DFT results

Q: What does SCAN+rVV10 give for Sc₆Ga₂N in Fm3̄m?
A: The V/N is 18.6 Å^3/atom.

Task: estimate the PET-OMAD-S (machine-learned potential) result for Rb₄Au₄SeS₃ in Imm2.
Answer: V/N 30.0 Å^3/atom

Q: What does SOGGA give for Mg4ZrSnO8 in P2/m?
A: The V/N is 11.2 Å^3/atom.

Q: What does DFT (PBEsol) give for SrCaAuZn in Amm2?
A: The V/N is 27.1 Å^3/atom.